glassy Se-Ge-Si (25 at.% Ge and 8 at.% Si, balance Se)
functional: a learned potential
density (d): 3.750 g/cm³
number density n: 30.81 atoms/nm³
average coordination number: 2.661

glassy zirconium lanthanum oxide (Zr₀.₇₅La₀.₂₅O₁.₈₇₅)
functional: r2SCAN+rVV10
remark: a learned potential made the glass
mass per unit volume: 5.635 g/cm³
modulus of elasticity in tension: 114 GPa
average cation coordination number: 6.53
bond length (mean): 2.230 Å
energy of formation ΔE_f: -3.69 eV/atom